DFT results

Within r2SCAN+rVV10, an unsupported (111) nanosheet comprising 5 cationic layers of orthorhombic Pca21-Hf0.5Zr0.5O2 (c is the polar axis, cation planes alternate between Hf and Zr, top and bottom surfaces each carry 4 excess O as peroxide per cell (45 Å²)) (remark: not checked against measurements) is found to have an average bond length of 3-fold coordinated O at the negative polar surface of 2.06 Å, an avg. O Bader charge (bound to 3 cations, negative polar face) of -1.29 e, an average bond length of 4-fold coordinated O at the negative polar surface of 2.20 Å, an avg. O Bader charge (bound to 4 cations, negative polar face) of -1.35 e, a mean bond length of peroxide O bound to 2 cations (at the polarization's negative face) of 2.19 Å and a mean Bader charge of peroxide O bound to 2 cations (at the polarization's negative face) of -0.64 e.

Within r2SCAN+rVV10, an unsupported (111) nanosheet comprising 5 cationic layers of orthorhombic Pca21-ZrO2 (polar direction c, 46 Å² surface cell with 2 H⁺ attached to the negative face and 2 OH⁻ to the positive face) (remark: not checked against measurements) is found to have an average bond length of 3-fold coordinated O at the negative polar surface of 2.17 Å, an avg. O Bader charge (bound to 3 cations, negative polar face) of -1.34 e, an average bond length of 4-fold coordinated O at the negative polar surface of 2.19 Å, an avg. O Bader charge (bound to 4 cations, negative polar face) of -1.34 e, a mean bond length ⟨d⟩ between OH and its 2 cation neighbours on the face with negative bound charge of 2.23 Å and a mean net charge from Bader analysis of OH with 2 cation neighbours on the polarisation's negative face of -0.72 e.

Within r2SCAN+rVV10, a free-standing (211) film of 5 cation layers cut from antipolar orthorhombic (Pbca) HfO2 (indexed on a 10.0 × 5.2 × 5.0 Å cell, with 4 H2O taken up on each face per 89 Å² cell) (remark: not checked against measurements; sensitive to the arrangement of H) is found to have a mean bond length of oxygen with 3 cation neighbours on the face of higher vacuum level E_vac of 2.13 Å, a mean net atomic charge from Bader analysis for oxygen bonded to 3 cations at the surface with the higher vacuum energy level of -1.32 e, a mean bond length of oxygen with 4 cation neighbours on the face of higher vacuum level E_vac of 2.17 Å, a mean net atomic charge from Bader analysis for oxygen bonded to 4 cations at the surface with the higher vacuum energy level of -1.34 e, an average bond distance d_avg on the higher-vacuum-level face for OH coordinated by 1 cation of 2.09 Å and an atoms-in-molecules (AIM) charge averaged over OH species bonded to 1 cation on the face with the higher-lying vacuum level of -0.67 e.

Within r2SCAN+rVV10, a freestanding (0001)-oriented film of wurtzite ZnO (P63mc, 2 cation layers thick) (2×2 slab, positive and negative faces covered with OH⁻ and H⁺, respectively, at 2 per 36 Å² each) (remark: not checked against measurements) is found to have an average bond length of 3-fold coordinated O at the negative polar surface of 1.90 Å, an avg. O Bader charge (bound to 3 cations, negative polar face) of -1.24 e, a mean bond length ⟨d⟩ between OH and its 3 cation neighbours on the face with negative bound charge of 2.06 Å and a mean net charge from Bader analysis of OH with 3 cation neighbours on the polarisation's negative face of -0.65 e.

a (100) slab in vacuum with 6 cation layers cleaved from bulk θ-Al2O3 (space group C2/m) (indexed with a = 11.8 Å, b = 2.9 Å, c = 5.6 Å, no adsorbates) was studied in r2SCAN+rVV10 (remark: not checked against measurements), where its mean cation–O bond length for 3-coordinate O at the surface equals 1.87 Å and its mean net Bader charge of surface O coordinated to 3 metal atoms equals -1.66 e.

a freestanding (110)-oriented rutile TiO2 (P42/mnm) film 4 cation layers thick (double-sided adsorption, 2 HF per side per (2×1) cell of 38 Å²) was studied in r2SCAN+rVV10 (remark: not checked against measurements), where its mean cation–O bond length for 3-coordinate O at the surface equals 1.96 Å, its mean net Bader charge of surface O coordinated to 3 metal atoms equals -1.19 e, its average bond length d_avg between surface H2O and its 1 coordinating cation equals 2.18 Å and its average Bader charge on surface H2O species coordinated to 1 metal atom equals 0.07 e.